{"compound": "bare Co(0001) surface", "system": "surface Co atom (bonded to H and 9 Co, and to S of the adsorbate; 0.1 Å above the adsorbate-free surface's top heavy atom) beside reacted BuSH (split into C4H9S (on Co) and H (on Co)), surface concentration Γ = 1.19 nm⁻²", "method": "r2SCAN+rVV10", "remark": "other products may be lower", "d(Co–H) [angstrom]": 1.73, "length of the shortest cobalt–cobalt bond [angstrom]": 2.45, "longest Co–Co bond length [angstrom]": 2.54, "substrate–adsorbate bond distance d(Co–S) [angstrom]": 2.30}
{"compound": "adsorbate-free CoSi2(111) cut to expose an intact Si-Co-Si sandwich layer", "system": "surface Co atom (bonded to H and 7 Si; 0.6 Å below the adsorbate-free surface's top heavy atom) beside reacted H2S (split into SH (on Co and Si) and H (on Co)), surface concentration Γ = 0.91 nm⁻²", "method": "r2SCAN+rVV10", "remark": "other products may be lower", "d(Co–H) [angstrom]": 1.58, "Co-Si bond length (min) [angstrom]": 2.23, "Co-Si bond length (max) [angstrom]": 2.35}